Computed values

Q: What does r2SCAN+rVV10 give for TiWAs2 (Imm2) (under +1% of biaxial strain in the (010) plane ({100} on the underlying tetragonal axes))?
A: The calculated gap between the highest occupied and lowest unoccupied levels is 0.000 eV.

Task: estimate the DFT (PBEsol) result for the Se_Mn⁰ defect in ordered MnS0.5Se0.5 (R-3m) (28-atom cell) (remark: doubtful: the moment doesn't fit the electron count, so bands are partly filled on this k-mesh).
Answer: calculated gap between the highest occupied and lowest unoccupied levels 0.000 eV

Q: What does HSE06 hybrid DFT give for a neutral Mo vacancy (next to 4 S and 2 Se) in Mo2SSe3 (Imm2) (24-atom cell) (remark: doubtful: the moment doesn't fit the electron count, so bands are partly filled on this k-mesh)?
A: The calculated gap between the highest occupied and lowest unoccupied levels is 0.000 eV, the M_tot per cell is 1 μ_B and the highest spin moment of any atom is 0.394 μ_B.

Q: What does DFT (PBE) give for the Se_Sb defect in NaSnSb (P63mc) (1 in 8)?
A: The calculated gap between the highest occupied and lowest unoccupied levels is 0.000 eV.

Task: estimate the HSE06 hybrid DFT result for Ge substituting for P in Al2NP (R3m) (25% Ge).
Answer: calculated gap between the highest occupied and lowest unoccupied levels 0.000 eV

Q: What does DFT-LDA give for the Sn_Bi defect (next to 3 Sb) in Bi5Sb3 (R3m) (20% Sn) (remark: doubtful: it relaxed to a cell whose proportions differ from the given one's by over 8%)?
A: The calculated gap between the highest occupied and lowest unoccupied levels is 0.000 eV.

Task: estimate the PBE+D3 result for Sb substituting for As in In4P3As (Amm2) (1 in 4).
Answer: calculated gap between the highest occupied and lowest unoccupied levels 0.020 eV

Q: What does DFT-LDA give for ordered Ga0.75Al0.25As0.75Sb0.25 (Pm)?
A: The calculated gap between the highest occupied and lowest unoccupied levels is 0.017 eV.

Q: What does mBJ give for Na2LiSbO4 (P-6m2) (under -1% of biaxial strain in the (0001) plane (on the ordered crystal's own axes))?
A: The calculated gap between the highest occupied and lowest unoccupied levels is 0.000 eV.

Task: estimate the DFT (PBEsol) result for the Te_Pb⁰ defect in rock salt lead telluride (Fm-3m) (32-atom cell).
Answer: calculated gap between the highest occupied and lowest unoccupied levels 0.000 eV

Task: estimate the AM05 result for PbSnSeTe (R3m).
Answer: calculated gap between the highest occupied and lowest unoccupied levels 0.113 eV

Q: What does r2SCAN meta-GGA give for the Cd_Te⁰ defect in wurtzite cadmium telluride (P63mc) (36-atom cell)?
A: The calculated gap between the highest occupied and lowest unoccupied levels is 0.000 eV.

Q: What does DFT-LDA give for Ta substituting for Sn in SnSSe (P-3m1) (under -0.8% of biaxial strain in the (0001) plane (on the ordered crystal's own axes), 12.5% Ta)?
A: The calculated gap between the highest occupied and lowest unoccupied levels is 0.000 eV.

Q: What does r2SCAN meta-GGA give for the Mn_Ru defect in LiRuN (P63mc) (under +1.6% of biaxial strain in the (0001) plane (on the ordered crystal's own axes), 1 in 8) (remark: doubtful)?
A: The calculated gap between the highest occupied and lowest unoccupied levels is 0.000 eV.

Q: What does HSE06@PBE give for the N_Ge⁰ defect in GeSi2N4 (Cc) (28-atom cell)?
A: The calculated gap between the highest occupied and lowest unoccupied levels is 1.259 eV, the M_tot per cell is 1 μ_B and the highest spin moment of any atom is 0.144 μ_B.

Task: estimate the PBE+D3(BJ) result for GeSiCSn (Pmn21).
Answer: calculated gap between the highest occupied and lowest unoccupied levels 0.138 eV

Task: estimate the r2SCAN meta-GGA result for the Ag_Sn defect in ordered Sn0.5Ge0.5O2 (P-421m) (1 in 4).
Answer: calculated gap between the highest occupied and lowest unoccupied levels 0.000 eV

Task: estimate the DFT-LDA result for a neutral Si-on-Ge antisite in Si2GeSn (P3m1) (36-atom cell).
Answer: calculated gap between the highest occupied and lowest unoccupied levels 0.000 eV

Task: estimate the DFT-LDA result for InGa7As7Se (P1) (far pair).
Answer: calculated gap between the highest occupied and lowest unoccupied levels 0.000 eV

Q: What does r2SCAN meta-GGA give for the In_As⁰ defect (site 3 of 3) in ordered InP0.4As0.6 (Cm) (30-atom cell) (remark: doubtful: the moment doesn't fit the electron count, so bands are partly filled on this k-mesh)?
A: The calculated gap between the highest occupied and lowest unoccupied levels is 0.000 eV.

Task: estimate the DFT (PBE) result for In4GaAs5 (Imm2).
Answer: calculated gap between the highest occupied and lowest unoccupied levels 0.000 eV

Q: What does rev-vdW-DF2 give for the Zn_Sb defect (next to 6 Se) in GeSb2Se2Te2 (R3m) (1 in 8)?
A: The calculated gap between the highest occupied and lowest unoccupied levels is 0.000 eV.

Q: What does DFT (PBEsol) give for Hg substituting for In in Cu2In2S3Se (C2) (12.5% Hg)?
A: The calculated gap between the highest occupied and lowest unoccupied levels is 0.000 eV.

Task: estimate the r2SCAN meta-GGA result for the P_Ge defect (site 6 of 6) in SnSi2Ge3 (Cm) (4.17% P).
Answer: calculated gap between the highest occupied and lowest unoccupied levels 0.000 eV